Simulation summary

Formula  Symmetry  System  Theory  Remark  Result
Cr₃Ni₂C  P4₁32  -  r2SCAN  -  bulk modulus B 155 GPa
Y₂VMnC₃  C2/m  -  r2SCAN  -  volume per atom 13.9 Å³ per atom
FeB₂  R3̄m  -  r2SCAN  -  theoretical VBM–CBM gap 0.00 eV
Cs₃FeI₃Br₂F  Pc  -  r2SCAN+U  -  volume per atom 40.9 Å³ per atom
MnIr₂O₅  Pmn2₁  -  r2SCAN+U  -  site magnetic moment (max.) 4.26 μ_B; saturation magnetization 0.00 T; abs(P(E_F)) 0.00 %; energy advantage of parallel spin alignment over the best alternative arrangement -92 meV per magnetic atom
Ni₆MnFe₂Si₃O₁₆  R3m  -  r2SCAN  the magnetic order is undecided  magnetization M 0.61 Bohr magnetons per atom
HgIn2GeAs4  I-42m  -  r2SCAN with spin-orbit coupling  -  E_inv (r2SCAN, negative for inverted bands) -0.47 eV
WMoMn₂  Fm3̄m  -  r2SCAN  -  elastic shear modulus 50 GPa; E-modulus 138 GPa
Nb₃O₂Br₂F₉  P1̄  -  HSE06  -  theoretical VBM–CBM gap 2.28 eV
Li₁₅PdTe₈  F4̄3m  -  r2SCAN  -  ΔH_f -1.09 eV per atom
Hg₂ZnS₃  Pc  -  r2SCAN+rVV10  -  ΔH_f -0.41 eV per atom
TaRh₃Ge₃  Pnma  -  r2SCAN  -  volume per atom 15.4 Å³ per atom
GeSb₄Se₄  P3m1  -  r2SCAN+D4  -  volumetric mass density 5.79 g/cm3; energy relative to competing phases 35 meV/atom
SrSiB₂O₆  P1  -  r2SCAN  -  volumetric mass density 3.74 g/cm3; energy relative to competing phases 65 meV/atom; atomization energy per atom 6.50 eV per atom
HfAgSn₂  C2  non-spin-polarized  r2SCAN  -  volume per atom 21.2 Å³ per atom
Rh₃CuAl₄  P4/mmm  -  r2SCAN  -  ΔH_f -0.94 eV per atom
BiIrO₃  R3̄  -  r2SCAN+rVV10  -  volumetric mass density 10.51 g/cm3; energy relative to competing phases 237 meV/atom; atomization energy per atom 4.63 eV per atom
MnAl2  P4/nmm  -  the learned potential PET-OMATPES, at its own relaxed structure and not DFT's  -  volume after relaxation with a machine learning potential 14.14 Å³ per atom; formation energy from a machine learning potential at its own optimized geometries -0.289 eV per atom; energy relative to competing phases from a machine-learning potential at its own optimized geometries 3 meV/atom
YMnC  P42/nnm  double counting: fixed, bands: r2scan, kelvin: 600  r2SCAN+DMFT at 600 K with a fixed double counting, paramagnetic  -  theoretical paramagnetic-phase band gap from dynamical mean-field theory 0.0 eV; maximum persistent local magnetic moment along one axis in the paramagnetic state (DMFT) 2.61 μ_B; largest DMFT instantaneous local moment m_inst along the spin quantisation axis 3.01 μ_B
Be₂Bi₃  P3̄m1  non-spin-polarized  r2SCAN+rVV10  -  volumetric mass density 8.65 g/cm3; atomization energy per atom 2.93 eV per atom; DOS at the Fermi level 0.338 per eV per atom
WMoSi4  P4/mmm  -  r2SCAN  -  ΔH_f -0.39 eV per atom
In₃Te₄I  C2  -  r2SCAN+rVV10  -  ΔH_f -0.42 eV per atom
U₃N₅  P2₁/c  -  r2SCAN  -  magnetization M 0.38 Bohr magnetons per atom
SrY₂ZnO₅  P2₁/m  -  r2SCAN  -  magnetization M 0.00 Bohr magnetons per atom